Computed values

compound  lab value  theory  remark  result
P4/nmm ZrSiS(001)/P2₁2₁2₁ BaGeO₃(001) interface  -  r2SCAN+rVV10 with HSE06 band edges  this method failed a lab check: a barrier's change between two metals on one substrate  n-type barrier height 1.93 eV; p-type barrier height 3.57 eV
Pm-3m LaMg(100)/Cmce LaOS(201) interface  -  r2SCAN+rVV10 with HSE06 band edges  this method failed a lab check: a barrier's change between two metals on one substrate  n-type barrier height 0.437 eV; p-type barrier height 2.08 eV
P6₃/mmc La(0001)/P2₁/c ZrO₂(110) interface  -  r2SCAN+rVV10 with HSE06 band edges  this method failed a lab check: a barrier's change between two metals on one substrate  n-type barrier height 0.532 eV; p-type barrier height 4.67 eV
CuZn(110) deposited on orthorhombic perovskite-type SrHfO₃(001)  -  r2SCAN+rVV10 with HSE06 band edges  -  n-type barrier height 2.29 eV
P4₂/mnm MoO₂(101)/P-62m CaP(10-10) interface  -  r2SCAN+rVV10 with HSE06 band edges  this method failed a lab check: a barrier's change between two metals on one substrate  n-type barrier height 0.891 eV; p-type barrier height 0.136 eV
Fm-3m Ag(110)/Pnma SrCaSi(001) interface  -  r2SCAN+rVV10 with HSE06 band edges  this method failed a lab check: a barrier's change between two metals on one substrate  n-type barrier height 0.570 eV; p-type barrier height 0.272 eV
Fm-3m Pd(100) on Ia-3 La2O3(110)  -  r2SCAN+rVV10 with HSE06 band edges  this method failed a lab check: a barrier's change between two metals on one substrate  n-type barrier height 2.50 eV; p-type barrier height 2.41 eV
I41/amd Mo2N(101) on Cm ScAl3N4(010) [wurtzite (11-20)]  -  r2SCAN+rVV10 with HSE06 band edges  this method failed a lab check: a barrier's change between two metals on one substrate  n-type barrier height 2.14 eV; p-type barrier height 2.90 eV
I4/mmm Mn₂Au(110)/C2/m In₂Si₂O₇(010) interface  -  r2SCAN+rVV10 with HSE06 band edges  this method failed a lab check: a barrier's change between two metals on one substrate  n-type barrier height 1.14 eV; p-type barrier height 3.64 eV
Pm-3m CoAl(110)/I-42d CuAlTe₂(103) interface, coincidence cell 4  -  r2SCAN+rVV10 with HSE06 band edges  this method failed a lab check: a barrier's change between two metals on one substrate  n-type barrier height 1.60 eV; p-type barrier height 0.514 eV
Fm-3m Pt(111) on P42/nmc HfO2(100), fit 4  Pt on HfO2: Schottky barrier for electrons = 3.3 eV (film, from band gap minus valence band offset, XPS), Schottky barrier for holes = 2.8 eV (film, valence band top relative to Pt Fermi level, XPS)  r2SCAN+rVV10 with HSE06 band edges  this method failed a lab check: a barrier's change between two metals on one substrate  n-type barrier height 3.36 eV; p-type barrier height 2.94 eV
Pnma NiSi(001)/Cmc2₁ Si₂N₂O(110) interface  -  r2SCAN+rVV10 with HSE06 band edges  this method failed a lab check: a barrier's change between two metals on one substrate  n-type barrier height 3.77 eV; p-type barrier height 2.88 eV